First-principles data

[r2SCAN+rVV10 shifted to the HSE06 gap] orthorhombic CuInSnSe4 [Imma]: static refractive index n(0) = 3.33, electronic dielectric constant = 11.1, index of refraction n for 589 nm light = 3.18, Δn (long-wavelength limit) = 0.133, Δn at 589 nm = 0.269, lowest photon energy with direct absorption coefficient α_dir ≥ 1 μm⁻¹ = 0.84 eV
[r2SCAN+rVV10 shifted to the HSE06 gap] monoclinic CsLiSiP2 [C2/m]: static refractive index n(0) = 2.54, electronic dielectric constant = 6.47, index of refraction n for 589 nm light = 2.68, Δn (long-wavelength limit) = 0.194, Δn at 589 nm = 0.162, lowest photon energy with direct absorption coefficient α_dir ≥ 1 μm⁻¹ = 1.46 eV